compound, system, functional, remark, result
transition state for hydrolysis of the Hf-O bond of the Hf(OH)3-OHf(OH)3 cluster model of HfO2 in water, "4 further explicit waters, in pure water, hydrolysis; at this point: Hf-O breaks", ωB97M-V/SMD//B3LYP-D4, -, Wiberg bond index of the Hf–O bond to the leaving group 0.11; central Hf atomic charge (IAO) 1.73 e; IAO charge on the leaving O -0.85 e
gaseous C10H20ClN2Sb (SMILES CC(C)(C)[N]1C=C[N](C(C)(C)C)[Sb]1[Cl]), "from the crystal with space group Pbca, 8 formula units per primitive cell", rev-vdW-DF2, "the crystal's bond lengths may be wrong, to judge by measurements", μ 3.68 D; lowest harmonic wavenumber 44 1/cm; average Sb–Cl bond length 2.559 Å; average Sb–N bond length 2.048 Å